Al on Si's site with added H near the interface of nitrided SiO2 on the polar faces of 4H-SiC, 0.5 Å from interface 1 into the 4H-SiC, Si-face (0001) 4H-SiC in contact with nitrided SiO2 / DFT (r2SCAN) (remark: one site in one model; its depth differs with its charge; the same calculation in HSE06 missed its lab check) / defect level (0/-2) above EV of 4H-SiC 1.77 eV